HISS+SOC gives WMo15 (Pm-3m) a volume of 15 Å³ per atom.
SevenNet-0 (machine-learned potential) predicts that FeRuPtAu5 (No. 25) (remark: doubtful: it relaxed to a cell whose proportions differ from the given one's by over 8%) has a shear modulus (Hill average) of 24.74 GPa, a Young's modulus (Hill average) of 69.93 GPa, a Poisson's ratio (Hill average) of 0.413, a longitudinal speed of sound in a polycrystal of 3.181 km/s, a transverse speed of sound in a polycrystal of 1.222 km/s and an elastic Debye temperature of 161.2 K.